Computed values

| Crystal | Space group | Theory | Remark | Result |
|---|---|---|---|---|
| triclinic CaMg3Bi2N6 | P1, no. 1 | r2SCAN+D3(BJ)-ATM | - | volume 15.2 Å^3/atom |
| Zr2Ta2Pt | I4/mmm | DFT (r2SCAN) | - | volume 19.0 Å^3/atom |
| rhombohedral CaZnGe2 | R-3m, no. 166 | PET-OMAD-S (machine-learned potential) | without LO-TO splitting | highest Γ-point phonon frequency 199 cm⁻¹ |
| hexagonal Ba2CaCl6 | P-62m, no. 189 | PBE0-1/3+SOC | - | elastic stiffness coefficient c33 58.14 GPa; elastic stiffness coefficient c44 20.28 GPa; νH 0.315; longitudinal sound speed in the polycrystalline material 4.098 km/s; transverse acoustic velocity vT in polycrystalline form 2.129 km/s; Debye temperature from elastic wave velocities 237.2 K |